Simulation summary

r²SCAN+rVV10 with HSE06 band edges run on K4GeSe4 (space group P-43n), fluorine incorporated on the selenium sublattice (F_Se), 24i site at (0.1, 0.35, 0.61) (remark: further charges may be stable) finished: PL FWHM (300 K, hole capture, initial charge -1) = 0.48 eV
r²SCAN run on InTa3O9 (space group P21/m), (001) surface, ending in 2 O over In, from the bulk band edges finished: ionization potential = 7.6 eV